Calculated properties

With DD-r2SCAN, we obtain for V$_{Si}$-Zn$_{Si}$ in Si (total spin moment of 1 μB in the -1 charge state and 2 μB in the -2 charge state, with a metastable structure in the -2 charge state) (remark: it has rearranged away from the named sites; the spin is unsure; such values missed their lab check) a Franck–Condon relaxation energy in charge state -1 after a vertical transition from charge state -2 of 0.05 eV and a Franck–Condon relaxation energy in charge state -2 after a vertical transition from charge state -1 of 0.15 eV.